Calculated properties

At the r²SCAN+rVV10 level, an individual Au atom on the (110) surface of V (remark: this method missed its lab check on barriers; the slab's magnetism may be an artefact) shows an adatom migration barrier for hopping in the most favorable direction of 0.315 eV.
According to PBEsol ΔSCF on r²SCAN+rVV10 geometries, a surface O atom (bonded to Si, and to Mn of the adsorbate; 0.3 Å below the adsorbate-free surface's top heavy atom) beside the adsorbed product of the step O-Mn(EtCp)* + H2S → O-Mn(SH)* + EtCpH (earlier: Mn(EtCp)2 binds at O-H and loses EtCp as EtCpH) on α-cristobalite SiO2(101) with 4.9 single silanols per nm² (coverage 0.61 per nm²) (remark: its lab check passed, but had no case like this; the product may have lower forms) has an O 1s binding energy (referenced to the vacuum level of the adsorbate-free surface, calibrated to one measured line) of 536.06 eV and a binding energy offset of the oxygen 1s photoemission peak from the substrate's own peak of -1.88 eV.
According to r²SCAN+rVV10, the band of the O-H stretch of weakly hydrogen-bonded OH bonded to two Hf (the higher in wavenumber of 2 such; one mode per cell) at the reacting site after the step O-H* + (O)2HfCl2* → (O)3HfCl* + HCl (earlier: HfCl4 binds at O-H and loses Cl as HCl, then the grafted group loses Cl as HCl to another O-H; one surface proton had also moved) on hydroxylated monoclinic HfO$_{2}$(001) (bridging OH density 7.6 nm⁻²) (simulation cell of 1.1 nm²) (remark: not checked against measurements; the product may have lower forms) has an IR intensity per cell with the field normal to the surface of 22 km/mol.
At the DD-r²SCAN level, S on Si's site next to interstitial H in diamond cubic Si (Fd-3m) (in its lowest form at each charge) shows an Ω$_{rel}$ at q = 0 of 4.4 Å³, a dE_f/dε for biaxial strain in the (001) plane, tension positive, q = 0 of -35 meV/%, a strain derivative of the defect formation energy for uniaxial stress along [110] (tensile strain positive), charge state 0, minimum over defect orientations of -22 meV/% and a rate of change of the formation energy with uniaxial-stress tensile strain along [110], q = 0, highest value over orientations of -10 meV/%.
At the DD-PBE0 on HSE06 geometries level, Tc on Zr's site in monoclinic ZrO2 (P21/c) (charge +2, spin 1/2, about C1 symmetry, nucleus: Zr with 7 O at 2.04 to 2.27 Å, 3.44 Å from the atom with the most spin) (remark: not checked against measurements) shows a C$_{Q}$(⁹¹Zr) of -32.3 MHz.
At the r2SCAN level, InSb:Be (F-43m, N_Be = 9.0×10²⁰ cm⁻³, 6.25% of In sites) (regular array of uncharged dopant atoms, r2SCAN+rVV10-optimized cell of the undoped host, spin-orbit effects omitted) (remark: the same calculation in HSE06 missed its lab check) shows a calculated shift in band-gap energy when the undoped host is given as many holes, balanced by a uniform negative background charge of 0.008 eV, an upward shift of the absorption onset energy (pristine host, same hole density, uniform neutralising background) of 0.621 eV, an optical mass m$_{opt}$ with the acceptors replaced by host atoms and jellium at the same hole count of 0.404 mₑ and an unscreened plasma frequency ħω_p (undoped host, same hole density, compensating jellium) of 1.75 eV.
At the RPBE//rev-vdW-DF2 level, the reaction Ir(MeCp)(cod)* → Ir(cyclo[CCH2CH2CHCHCH2CH2CH])(MeCp)* + H* on Ir(211) precovered with 1.1 (MeCp) per nm² (1.82 nm² cell, cod: 1,5-cyclooctadiene) shows an E$_{TS}$ relative to the gas-phase reactant of 0.22 eV.
According to transition-state theory on rev-vdW-DF2//r²SCAN+rVV10, the reaction SH* → S* + H* (decomposition of an adsorbed fragment; the group's H moves to a surface P atom that is three or more bonds from its site, and its S atom bonds to a surface In atom that is two bonds from its site) at two bonded surface atoms (In-SH and P-H) on otherwise bare InP(110) (surface supercell of 1.47 nm²) (remark: r2SCAN+rVV10 missed its lab check on barriers) has a log10 k (s⁻¹) for barrier crossing from the initial state of the path, 400 °C of 8.5, a log10 k (s⁻¹) for barrier crossing from the initial state of the path, 550 °C of 9.1 and a log10 k (s⁻¹) for barrier crossing from the initial state of the path, 700 °C of 9.5.
According to harmonic transition-state theory on rev-vdW-DF2, the elementary step CH$_{3}$CH$_{2}$OH* → CH$_{3}$CHOH* + H* on the Rh(111) surface precovered by 2.5 Me-amd nm⁻² (1.57 nm² cell, Me-amd: N,N'-dimethylacetamidinate) (remark: this method missed its lab check on clean surfaces' barriers; any barrier to entering the layer is left out) has a log10 of the probability of reaction per impinging gas molecule at 300 °C, provided the layer does not block it of -2.7.
At the rev-vdW-DF2 level, the dissociation of adsorbed CH₂C(O)CHCHCHC into adsorbed CH₂C(O)CCHCHC and H on Pt(111) (remark: this method missed its lab check) shows a forward activation barrier from the adsorbed reactant of 0.78 eV.
According to r2SCAN, an In atom (bonded to 5 O; to 6 O without the defect; 2.60 Å from the defect) at an O vacancy (charge +2; the missing O was bonded to 3 In and 1 Ga; nearest metals In at 2.1 Å, Ga at 2.2 Å, In at 2.3 Å, In at 2.6 Å and Ga at 3.4 Å) in amorphous In-Ga-O with In:Ga = 1:1 (remark: such values missed their lab check, which had only other elements; a learned potential made the glass) has a quadrupole coupling constant C_Q of ¹¹⁵In of 180 MHz and a quadrupole asymmetry parameter η of 0.76.
According to r²SCAN+rVV10, the reaction HfI* + F* + HI(g) → HfI2* + HF(g) at the added Hf atom (originally bonded to 6 F) on HfF$_{4}$ (100) with one HfF$_{4}$ unit added (cell area 1.52 nm²) (remark: not checked against measurements) has a ligand-uptake reaction energy of 0.40 eV.
According to PBEsol, nickel atoms randomly occupying ruthenium lattice sites in RuAl (Pm-3m, #221) (concentration 24% on the ruthenium sublattice, 11.8 per 100 sites overall) has a typical Ni–Ni nearest-neighbor distance of 2.95 angstrom, a typical distance d(Ni–Ru) to the closest Ru atom of 2.90 angstrom, a typical distance d(Ni–Al) to the closest Al atom of 2.54 angstrom, a typical Ru–Ru nearest-neighbor distance of 2.95 angstrom, a typical distance d(Ru–Al) to the closest Al atom of 2.53 angstrom and a typical Al–Al nearest-neighbor distance of 2.93 angstrom.
At the PBEsol level, Ta_5/ZrN(100) (clean surface) (most favorable adsorption geometry found, cluster unreacted with the surface) (remark: the same calculation in r2SCAN+rVV10 missed its lab check; the program warned about an electronic state) shows an energy required to detach a single atom from the cluster onto the bare surface as an isolated adatom of 1.74 eV.
At the r²SCAN+rVV10 level, C2/m β-Ga$_{2}$O$_{3}$ as a free-standing (100) film of 6 cation layers (indexed on a 12.2 × 3.0 × 5.8 Å cell, 2×1 cell, bare, doped with 1 Si for Ga and 1 N for O per 35 Å² cell, dopants in the middle layers) (remark: not checked against measurements) shows a mean effective coordination number (ECoN) of Si of 4.0, an average Si–ligand distance in the first coordination shell of 1.691 angstrom, a mean net atomic charge of Si from Bader analysis of 3.17 e, an average number of cation neighbors of N of 4, an average N–ligand distance in the first coordination shell of 1.950 angstrom and a mean net atomic charge of N from Bader analysis of -1.89 e.
At the r²SCAN on HSE06 geometries level, an iron dopant on a lanthanum site (Fe$_{La}$) in hexagonal La$_{2}$O$_{3}$ (charge +3, spin 2, about C1 symmetry, nucleus: O with 5 La at 2.61 to 2.81 Å and 4 O at 2.87 to 2.95 Å, 3.43 Å from the atom with the most spin) (remark: this charge is never the stable one; a lower, rearranged state exists; in a test radical the isotropic part was over 25% off the all-electron value) shows an a$_{iso}$(¹⁷O) of -23.0 MHz and a ¹⁷O dipolar hyperfine coupling T (A∥ = a$_{iso}$ + 2T) of -30.3 MHz.
According to HSE06, interstitial arsenic (As$_{i}$) in Mg$_{3}$CdTe$_{4}$ (P-43m, #215) (ordered alloy) (remark: a lower state may be missing; the guest may have taken a host atom's site; spin-orbit coupling matters here, and is left out; the host's gap may be too narrow; this method missed its lab check) has a trap level E$_{t}$ − E$_{v}$ (3+/+) of 0.42 eV and a trap depth E$_{c}$ − E$_{t}$ (3+/+) of 2.33 eV.
According to HSE06 ΔSCF on r²SCAN+rVV10 geometries, a Cl atom (in AlCl2; bonded to Al, and to Ga of the surface) of reacted AlCl3 (split into AlCl2 (on Ga and O) and Cl (on Ga)) on clean β-Ga$_{2}$O$_{3}$(010) surface (θ = 0.73 nm⁻²) (remark: not checked against measurements; the surface is metastable, as it has a lower form; other products may be lower) has a chemical shift ΔE$_{b}$ of the chlorine 2p3/2 binding energy relative to chlorine bonded to aluminum in AlCl$_{3}$ vapour of -0.44 eV.
According to harmonic transition-state theory on RPBE//rev-vdW-DF2, SiHCl$_{3}$* → SiCl$_{3}$* + H* on Si-terminated TaSi$_{2}$(10-12) with 11.8 Si/nm² preadsorbed (A = 1.53 nm²) (remark: may be too fast, as any rise to the separated fragments isn't counted) has a reactive sticking coefficient at 300 °C (log10) of -11.4.
At the r²SCAN + Landauer transport level, the Mn-doped (11-24)[1-100] symmetric tilt grain boundary in hcp Ru (on Ru sites, solute coverage 3.1 atoms/nm²) (remark: this method missed its lab check on pure metals' clean boundaries; what a magnetic solute adds depends strongly on the functional; may not be converged) shows a specific resistance for spin-up electrons of 1.33 fΩ m² and a spin-down specific resistance of 1.42 fΩ m².
According to r2SCAN, N on Ga's site in wurtzite GaN (P63mc) (charge +3, Cs symmetry, local vibrational mode: the 5th highest of 6, mostly of atoms other than the defect's N, in a phonon gap) has a mode KE fraction on an N neighbour at 1.40 Å from the defect N (higher value of 2 such neighbours) of 0.53, a fraction of the mode's kinetic energy on an N atom 1.40 Å from the defect N (smaller fraction of 2 such atoms) of 0.34 and a fractional contribution to the kinetic energy of the mode from one nitrogen atom located 1.31 Å from the defect nitrogen of 0.04.
At the r2SCAN level, the recoil ejection of H from the surface of β-phase Si$_{3}$N$_{4}$(0001) with Si–H at 6.0 per nm² and NH at 6.0 per nm² (hydrogen at a depth of 0.37 Å from the slab's highest atom, attached through 1 H–N bond, recoiling perpendicularly outward, 0 K, 1.50 nm² cell) shows a r(H–N) of the bond to the substrate prior to the kick of 1.01 angstrom, a pre-recoil Bader charge Q$_{B}$ of the H that receives the kick of 0.42 e and an avg. Bader charge (bonded N neighbors, pre-kick) of -1.96 e.
According to HSE06, an O atom (bonded to 1 H at 0.97 Å, 1 Ga at 1.81 Å and 1 Zn at 2.05 Å; bonded to the added H; 5.9 Å into the amorphous InGaZnO4 from the interface) at an O vacancy with added 2 H (charge +4; 5.5 Å into the amorphous InGaZnO4 from the interface) in a stack of bilayer of a-HfO$_{2}$ on top of a-InGaZnO$_{4}$ (remark: one small model of the interface; includes a wider rearrangement of the stack; atoms move off their sites; the passivant doesn't stay bonded at the defect) has a ground-state intrinsic atomic orbital charge q$_{IAO}$ of O of -0.85 e.
At the transition-state theory with Eckart tunneling on PBE0-D3(BJ)//ωB97X-D3(BJ) level, the gas-phase ligand exchange YCl3 + SiH2I2 → YCl2I + SiH2ClI (remark: not checked against measurements) shows a common logarithm of the high-pressure limiting rate coefficient in cm³ molecule⁻¹ s⁻¹ at 100 °C of -15.6, a common logarithm of the high-pressure limiting rate coefficient in cm³ molecule⁻¹ s⁻¹ at 200 °C of -15.5, a common logarithm of the high-pressure limiting rate coefficient in cm³ molecule⁻¹ s⁻¹ at 300 °C of -15.4 and a common logarithm of the high-pressure limiting rate coefficient in cm³ molecule⁻¹ s⁻¹ at 400 °C of -15.3.